First-principles data

HSE06 + spin-orbit coupling gives electrons in CsNa2Cl3·2H2O (space group C2/c) a S at carrier concentration 1e+18 cm⁻³ and T = 600 K of -472 μV/K, a S at carrier concentration 1e+19 cm⁻³ and T = 600 K of -277 μV/K and a S at carrier concentration 1e+20 cm⁻³ and T = 600 K of -109 μV/K.
r2SCAN + spin-orbit coupling gives holes in ZnTi(SO4)3 (space group R3c) (remark: The holes are so heavy that they may hop rather than move in bands, which the calculation assumes) a S at carrier concentration 1e+18 cm⁻³ and T = 600 K of 862 μV/K, a S at carrier concentration 1e+19 cm⁻³ and T = 600 K of 663 μV/K, a S at carrier concentration 1e+20 cm⁻³ and T = 600 K of 465 μV/K and a S at carrier concentration 1e+21 cm⁻³ and T = 600 K of 266 μV/K.